The (10-10) surface of NiAs-type CoS (space group P63/mmc) (11.4 Å film) was studied in MS-PBEl, where its electronic DOS in a window of about ±0.2 eV centered on the Fermi energy equals 0.540 states/eV per atom.

Within MS0, Ti2MoPd (space group P4/mmm, #123) is found to have an electronic DOS in a window of about ±0.4 eV centered on the Fermi energy of 0.693 states/eV per atom.

Within DFT (r2SCAN), the (0001) facet of Pt7Au2 (space group P-31m, #162) (6.9 Å thin film) is found to have an average nearest-neighbor distance ⟨d_NN⟩ of 2.763 Å, a film thickness t from the outermost nuclear positions of 4.674 Å and a shortest interatomic contact of 2.741 Å.

Within hybrid DFT (HSE06), the point defect Ag_Pt in LaPtPdIn (space group P-6m2, #187) (substituted fraction x = 1/8) is found to have an energy of substitution of 1.4 eV.

The (10-10) facet of Pd5Zn (space group P-62m, #189) (16.3 Å thin film) was studied in MS-B86bl (remark: doubtful: it includes the strain energy of another functional's geometry), where its surface energy per unit area equals 1.7 J/m2.

Zr substituting for Nb (site 1 of 2) in NbS3-I (space group P-1) (1 in 8) was studied in r2SCAN+D3(BJ)+SOC (remark: doubtful: it includes the strain energy of another functional's geometry), where its energy of substitution equals -1.5 eV.

CrPd4 (space group I4/m, #87) was studied in DFT-PBEsol (remark: not the ground state), where its electronic DOS in a window of about ±0.2 eV centered on the Fermi energy equals 1.290 states/eV per atom, its electron spin polarization in an energy window around E_F equals 57.99 %, its Voigt–Reuss–Hill shear modulus equals 62.74 GPa, its modulus of elasticity (Hill average) equals 169.3 GPa, its C11 equals 259.1 GPa and its C12 equals 141.5 GPa.

Zr2Pd2InSb (space group I-42d) was studied in PET-OMAD-S (machine-learned potential), where its incompressibility equals 122 GPa.

Within rev-vdW-DF2, ordered Ta0.75Nb0.25C (space group Pm-3m, #221) (remark: doubtful: it includes the strain energy of another functional's geometry) is found to have a ΔH_mix relative to NbC (Fm-3m) and TaC (Fm-3m) of -0.483 meV atom⁻¹.

Sc substituting for Y in YRuAl11 (space group C2/m) (1 in 4) was studied in SOGGA, where its electronic DOS in a window of about ±0.4 eV centered on the Fermi energy equals 0.430 states/eV per atom.

The point defect V_Sc[0] (next to 3 C) in Sc8C3Se4O (space group R-3m, #166) (32-atom supercell) was studied in hybrid DFT (HSE06), where its electronic DOS in a window of about ±0.4 eV centered on the Fermi energy equals 0.110 states/eV per atom.

Within DFT (r2SCAN), the (100) facet of K2CdGeO4 (space group I-4, #82) (8.8 Å thin film) is found to have an average nearest-neighbor distance ⟨d_NN⟩ of 2.023 Å, a film thickness t from the outermost nuclear positions of 7.537 Å and a shortest interatomic contact of 1.709 Å.

A neutral Sb vacancy in Ga6P5Sb (space group P3m1) (48-atom cell) was studied in WC (remark: doubtful), where its net magnetic moment of the simulation cell (spin only) equals 0.993 Bohr magnetons and its highest spin magnetic moment among all atomic sites equals 0.093 Bohr magnetons.

Within SCAN, RbK3Na2Li2Te4 (space group Fmm2) (remark: doubtful: it includes the strain energy of another functional's geometry) is found to have a ΔH_mix relative to K2NaLiTe2 (P-4m2) and Rb2NaLiTe2 (P-4m2) of 2.205 meV atom⁻¹.

Within DFT-PBEsol, epsilon-FeSi is found to have a cell volume per atom of 11 A^3/atom.

The point defect In_Mg in Mg2Sc3Hf (space group P4/mmm, #123) (substituted fraction x = 1/8) was studied in DFT (LDA) (remark: doubtful: it includes the strain energy of another functional's geometry), where its energy of substitution equals -1.2 eV.

ordered W0.6Mo0.4Si2 (space group I4/mmm, #139) was studied in LDA (VWN), where its electronic DOS in a window of about ±0.4 eV centered on the Fermi energy equals 0.129 states/eV per atom.

zircon-type ScAsO4 (space group I41/amd) was studied in DFT-PBEsol, where its calculated maximum gap around the Fermi energy equals 3.584 eV and its calculated occupied-unoccupied gap equals 3.584 eV.

Within hybrid DFT (HSE06), the point defect Zr_Ti[0] (site 2 of 3) in ordered Zr0.25Ti0.75Fe (space group P4/mmm, #123) (32-atom supercell, elemental reference states) (remark: doubtful: it includes the strain energy of another functional's geometry) is found to have an energy of formation of 0.6 eV.

Within LAK, a two-dimensional structure of Re2SSe2Te (space group P-1, #2) (2 monolayers) is found to have a CBM depth below vacuum of 3.9 eV.

Within DFT (LDA), the point defect N_O (site 1 of 3) in SrRuP2O8 (space group C2/m, #12) (12.5% N-doped) is found to have a net magnetic moment of the simulation cell (spin only) of 1 Bohr magnetons and a highest spin magnetic moment among all atomic sites of 0.558 Bohr magnetons.

The (11-20) facet of RhCoPt2 (space group R-3m, #166) (4.0 Å thin film) was studied in DFT (r2SCAN) (remark: doubtful), where its WF equals 4.7 eV.

LaPdIn (space group P-62m) was studied in r2SCAN+SOC (remark: doubtful: it includes the strain energy of another functional's geometry), where its ΔE_f equals -0.9 eV atom⁻¹.

The point defect Al_As (site 2 of 2) in Ca8As5S (space group I-4, #82) (substituted fraction x = 1/10) was studied in DFT-PBEsol, where its electronic DOS in a window of about ±0.4 eV centered on the Fermi energy equals 0.091 states/eV per atom.

Within DFT (r2SCAN), the point defect Nb_Hf (site 1 of 2) in Pb3Hf2TiO9 (space group P3m1, #156) (substituted fraction x = 1/4) is found to have a net magnetic moment of the simulation cell (spin only) of 1 Bohr magnetons and a highest spin magnetic moment among all atomic sites of 0.420 Bohr magnetons.

Within r2SCAN+D3(BJ)-ATM, InAl5 (space group P2/m) (remark: doubtful) is found to have an electronic DOS in a window of about ±0.4 eV centered on the Fermi energy of 0.337 states/eV per atom.

In experiments on bulk B2O3 (α, hexagonal, P3121), the band gap is 9.0 eV. The (010) facet of beta-B2O3 (4.6 Å thin film) was studied in hybrid DFT (HSE06), where its calculated band gap equals 8.2 eV.

Within PBEsol+DMFT, Nb substituting for Ti in TiSnS2Se2 (space group P-3m1) (1 in 4) is found to have a maximum long-time d-shell magnetic moment in the paramagnetic phase of 0.273 Bohr magnetons and a maximum instantaneous local moment of a d shell of 1.643 Bohr magnetons.

Li11PbNb4O16 (space group P2, #3) was studied in HISS, where its calculated occupied-unoccupied gap equals 2.676 eV and its highest spin magnetic moment among all atomic sites equals 0.539 Bohr magnetons.

Ag2InGa2Sn3 (space group C222, #21) was studied in DFT (r2SCAN) (remark: doubtful: the k-mesh, or the interpolation on it, may be too coarse), where its unit cell dimension a equals 6.376 Å, its cell length b equals 8.491 Å and its unit-cell edge length c equals 6.567 Å.

The (11-20) facet of Mg2NiO3 (space group P-3m1, #164) (7.5 Å thin film) was studied in r2SCAN+rVV10, where its highest spin magnetic moment among all atomic sites equals 1.673 Bohr magnetons.

MoIr3Al2 (space group P4/mmm, #123) was studied in PET-OMAD-S (machine-learned potential), where its cell volume per atom equals 14 A^3/atom.